r2SCAN+rVV10 run on PtSnF6 (C2/m, monoclinic) finished: single-axis rms displacement u_rms (Pt, 0 K) = 0.034 Å, single-axis rms displacement u_rms (Sn, 0 K) = 0.037 Å, single-axis rms displacement u_rms (F, 0 K) = 0.068 Å
r²SCAN run on MgSc2S4 (Fd-3m) finished: single-axis rms displacement u_rms (Mg, 0 K) = 0.058 Å, single-axis rms displacement u_rms (Sc, 0 K) = 0.048 Å, single-axis rms displacement u_rms (S, 0 K) = 0.051 Å
r²SCAN run on CuMg5O6 (C2/m, monoclinic) finished: single-axis rms displacement u_rms (Cu, 0 K) = 0.038 Å, single-axis rms displacement u_rms (Mg, 0 K) = 0.048 Å, single-axis rms displacement u_rms (O, 0 K) = 0.052 Å
r²SCAN run on Rh3InSnSe2 (R-3m, rhombohedral) finished: single-axis rms displacement u_rms (Rh, 0 K) = 0.040 Å, single-axis rms displacement u_rms (In, 0 K) = 0.039 Å, single-axis rms displacement u_rms (Sn, 0 K) = 0.039 Å, single-axis rms displacement u_rms (Se, 0 K) = 0.039 Å
r2SCAN+rVV10 run on BaIn2As2 (P2/m, monoclinic) finished: single-axis rms displacement u_rms (Ba, 0 K) = 0.041 Å, single-axis rms displacement u_rms (In, 0 K) = 0.041 Å, single-axis rms displacement u_rms (As, 0 K) = 0.043 Å
r²SCAN run on LiLaO2 (P2_1/c, monoclinic) finished: single-axis rms displacement u_rms (Li, 0 K) = 0.085 Å, single-axis rms displacement u_rms (La, 0 K) = 0.032 Å, single-axis rms displacement u_rms (O, 0 K) = 0.060 Å
r2SCAN+U run on Th2S3-type Ti2O3 (Pnma, orthorhombic) finished: single-axis rms displacement u_rms (Ti, 0 K) = 0.037 Å, single-axis rms displacement u_rms (O, 0 K) = 0.050 Å
r2SCAN+U run on Tutton's salt Cs2Mn(SO4)2·6H2O finished: single-axis rms displacement u_rms (Cs, 0 K) = 0.052 Å, single-axis rms displacement u_rms (Mn, 0 K) = 0.054 Å, single-axis rms displacement u_rms (H, 0 K) = 0.138 Å, single-axis rms displacement u_rms (S, 0 K) = 0.051 Å, single-axis rms displacement u_rms (O, 0 K) = 0.076 Å
r²SCAN run on Ba7Al(BO3)6 (R-3, rhombohedral) finished: single-axis rms displacement u_rms (Ba, 0 K) = 0.040 Å, single-axis rms displacement u_rms (Al, 0 K) = 0.047 Å, single-axis rms displacement u_rms (B, 0 K) = 0.055 Å, single-axis rms displacement u_rms (O, 0 K) = 0.063 Å
r²SCAN run on Ca6PdO8 (Fm-3m) finished: single-axis rms displacement u_rms (Ca, 0 K) = 0.045 Å, single-axis rms displacement u_rms (Pd, 0 K) = 0.030 Å, single-axis rms displacement u_rms (O, 0 K) = 0.055 Å
r2SCAN+U run on BaVOF4 (Fdd2) finished: single-axis rms displacement u_rms (Ba, 0 K) = 0.041 Å, single-axis rms displacement u_rms (V, 0 K) = 0.041 Å, single-axis rms displacement u_rms (O, 0 K) = 0.070 Å, single-axis rms displacement u_rms (F, 0 K) = 0.067 Å
r²SCAN run on LaPdIn (P-62m) finished: single-axis rms displacement u_rms (La, 0 K) = 0.039 Å, single-axis rms displacement u_rms (Pd, 0 K) = 0.044 Å, single-axis rms displacement u_rms (In, 0 K) = 0.041 Å
r2SCAN+rVV10 run on As2O2Cl6 (P2_1/c, monoclinic) finished: single-axis rms displacement u_rms (As, 0 K) = 0.045 Å, single-axis rms displacement u_rms (O, 0 K) = 0.065 Å, single-axis rms displacement u_rms (Cl, 0 K) = 0.070 Å
r²SCAN run on BaSr2Y6O12 (P-6, hexagonal) finished: single-axis rms displacement u_rms (Ba, 0 K) = 0.042 Å, single-axis rms displacement u_rms (Sr, 0 K) = 0.039 Å, single-axis rms displacement u_rms (Y, 0 K) = 0.035 Å, single-axis rms displacement u_rms (O, 0 K) = 0.059 Å
r²SCAN run on full-Heusler Co2ZrSn finished: single-axis rms displacement u_rms (Co, 0 K) = 0.042 Å, single-axis rms displacement u_rms (Zr, 0 K) = 0.033 Å, single-axis rms displacement u_rms (Sn, 0 K) = 0.032 Å
r2SCAN+rVV10 run on SnSbSe3 (P2_1/m, monoclinic) finished: single-axis rms displacement u_rms (Sn, 0 K) = 0.044 Å, single-axis rms displacement u_rms (Sb, 0 K) = 0.043 Å, single-axis rms displacement u_rms (Se, 0 K) = 0.048 Å